First-principles data

Calculations on the reaction Ta-N + CH3OH → Ta-OCH3 + H-N of one molecule with one Ta-N bond in amorphous Ta3N5 (at one 2.11 Å bond picked for a low transition state, with the attacked Ta bonded to 6 N, and the leaving N to 4 Ta at angles of 95°, 119° and 148° to the bond, in the product) with r2SCAN+rVV10 (remark: a learned potential made the glass; other bonds change too; the attacked bond doesn't fully break) yield a distance from the attacked Ta to the leaving N of 2.17 Å, a distance from the attacked Ta to the molecule's O of 2.17 Å, a distance from the molecule's O to the transferred H of 2.26 Å and a distance from the leaving N to the transferred H of 1.03 Å.